Calculated properties

formula, symmetry, case, theory, net magnetic moment μ [μ_B/atom]
RuTiO4, Cmmm, "(100)-oriented surface, film thickness 6.5 Å", DFT-PBEsol, 0.29
bcc Fe, Im-3m, "(001) surface, 12.7 Å film", DFT-PBE, 2.45